Calculated properties

HSE06 predicts that Au on Se's site in free-standing monolayer InSe (remark: such values missed their lab check) has a transition level above valence band (0/-1) of 2.11 eV, a transition level below conduction band (0/-1) of 0.16 eV and a transition level relative to the vacuum level (0/-1) of -4.32 eV.

r2SCAN predicts that Au$_{\mathrm{In}}$ in indium phosphide (InP) (net spin moment: 1 μB for charge -1, 0 μB for charge -2) (remark: this method missed its lab check) has a transition level above valence band (-1/-2) of 0.69 eV and a transition level below conduction band (-1/-2) of 0.34 eV.

r2SCAN with HSE06 band edges predicts that B$_{\mathrm{O}}$ in cubic yttrium oxide (remark: an unsure finite-size correction; a charge may not be stable; the host's gap may be too narrow) has a transition level above valence band (+5/+4) of 2.46 eV and a transition level below conduction band (+5/+4) of 3.19 eV.

r2SCAN with HSE06 band edges gives Se$_{\mathrm{O}}$ in monoclinic zirconia (P2$_1$/c) (4e site, 3 Zr + 1 O neighbors, mean distance 2.21 Å) (remark: an unsure finite-size correction; the host's gap may be too narrow) a transition level above valence band (+6/+4) of 0.86 eV, a transition level below conduction band (+6/+4) of 4.34 eV, a transition level above valence band (+4/+2) of 1.64 eV and a transition level below conduction band (+4/+2) of 3.57 eV.

dielectric-dependent range-separated hybrid r2SCAN gives a vacancy of Se beside a vacancy of Se in free-standing monolayer PdSe2 (pentagonal) (remark: such values missed their lab check) a transition level above valence band (+1/0) of 0.74 eV, a transition level below conduction band (+1/0) of 2.06 eV, a transition level relative to the vacuum level (+1/0) of -5.56 eV, a transition level above valence band (0/-1) of 1.96 eV, a transition level below conduction band (0/-1) of 0.84 eV and a transition level relative to the vacuum level (0/-1) of -4.33 eV.

HSE06 predicts that a vacancy of B next to interstitial H in BN (F-43m) (in its lowest form at each charge) (remark: not checked against measurements) has a transition level above valence band (0/-1) of 1.88 eV, a pressure coefficient of the transition level's height above the valence band (0/-1) of 1 meV/GPa and a pressure coefficient of the transition level's depth below the conduction band (0/-1) of 3 meV/GPa.

r2SCAN with HSE06 band edges gives As on Hf's site in HfZrO4 (P-1) (an ordered alloy) (remark: the host's gap may be too narrow; this method missed its lab check) a transition level above valence band (+1/-1) of 2.28 eV and a transition level below conduction band (+1/-1) of 3.10 eV.

DD-RSH-CAM predicts that Zr$_{\mathrm{Al}}$ in alpha-aluminum fluoride (R-3c) (remark: less sure for a partly filled d or f shell; the host's gap may be too wide; this method missed its lab check) has a transition level above valence band (+1/0) of 10.52 eV, a transition level below conduction band (+1/0) of 5.00 eV, a transition level above valence band (0/-1) of 13.18 eV, a transition level below conduction band (0/-1) of 2.34 eV, a transition level above valence band (-1/-2) of 14.01 eV and a transition level below conduction band (-1/-2) of 1.51 eV.

r2SCAN predicts that Se$_{\mathrm{O}}$ in IGZO (InGaZnO$_4$) (P2/m) (cations ordered, O site, first shell of 1 Ga + 3 In with mean distance 2.15 Å, m$_{tot}$ = 0 μB at q = +6 and 1 μB at q = +5, metastable (not lowest-energy) state at q = +6) (remark: it has rearranged away from the named sites; the same atoms are lower as another defect; one charge is never the lowest (negative U); an unsure charge correction; one charge would lose its carrier to a band; this method missed its lab check) has a transition level above valence band (+6/+5) of -0.30 eV and a transition level below conduction band (+6/+5) of 2.09 eV.

r2SCAN+rVV10 gives Ru on Mo's site in free-standing monolayer 2H-MoTe2 (remark: such values missed their lab check) a transition level above valence band (+2/+1) of -0.31 eV, a transition level below conduction band (+2/+1) of 1.49 eV, a transition level relative to the vacuum level (+2/+1) of -5.39 eV, a transition level above valence band (+1/0) of 0.37 eV, a transition level below conduction band (+1/0) of 0.80 eV and a transition level relative to the vacuum level (+1/0) of -4.71 eV.

r2SCAN+rVV10 gives C_Cl in free-standing monolayer β-ZrNCl (remark: such values missed their lab check) a transition level above valence band (0/-1) of 2.31 eV, a transition level below conduction band (0/-1) of -0.12 eV, a transition level relative to the vacuum level (0/-1) of -4.63 eV, a transition level above valence band (-1/-2) of 3.04 eV, a transition level below conduction band (-1/-2) of -0.85 eV and a transition level relative to the vacuum level (-1/-2) of -3.91 eV.

DD-RSH-CAM gives B on Si's site in Si2ON2 (Cmc21) (remark: a lower state may be missing; the host's gap may be too wide; this method missed its lab check) a transition level above valence band (+1/0) of 1.24 eV, a transition level below conduction band (+1/0) of 6.86 eV, a transition level above valence band (0/-1) of 2.19 eV and a transition level below conduction band (0/-1) of 5.92 eV.